Crystal; System; Theory; Remark; Result
α-cristobalite SiO2(101) at a single-silanol coverage of 4.9 groups/nm²; "etch step (*O)2HfF2 + HCl(g) → (*O)HfClF2···*OH (HCl adding across the Hf-O back bond; once the site has reacted with 1 HF; Hf in place of the reacting Si atom; the site also has a dative bond to *OH), 1.63 nm² supercell"; rev-vdW-DF2//r²SCAN+rVV10; r2SCAN+rVV10 missed its lab check on barriers; "forward barrier from the adsorbed state 0.19 eV; transition-state energy relative to the separated reactants -0.19 eV; energy barrier for the reverse reaction 0.26 eV; overall E_a (max. rise from any state to a later state) 0.19 eV"
amorphous In-Zn mixed oxide with a molar In-to-Zn ratio of 5:1; "O atom (bonded to 3 In and 1 Zn; 2.82 Å from the defect) at an O vacancy holding one H (charge +1; as H on metal; the missing O was bonded to 3 In; nearest metals In at 2.1 Å, In at 2.3 Å, In at 2.5 Å, In at 3.1 Å and In at 3.2 Å)"; r2SCAN; "such values missed their lab check; a learned potential made the glass; the sign means little, as η is near 1"; "¹⁷O quadrupolar coupling constant C_Q -2.33 MHz; asymmetry parameter of the nuclear quadrupole interaction 0.93"